{"compound": "(01-15) A7 P surface", "system": "P termination above P", "method": "r2SCAN+rVV10", "mean in-plane tensile surface stress [N/m]": -0.4}
{"compound": "(110) NaCl-type DySb surface", "system": "half a plane of DySb termination above DySb", "method": "r2SCAN+rVV10", "mean in-plane tensile surface stress [N/m]": 0.6}
{"compound": "(010) monoclinic NdP5 surface", "space_group": "P21/m, no. 11", "system": "half a plane of NdP termination above P", "method": "r²SCAN", "remark": "4f levels left out", "mean in-plane tensile surface stress [N/m]": 0.9}
{"compound": "Cd2SeS", "space_group": "I-42d", "system": "(001) surface, ending in half a plane of Cd over SeS", "method": "r2SCAN+rVV10", "mean in-plane tensile surface stress [N/m]": 0.0}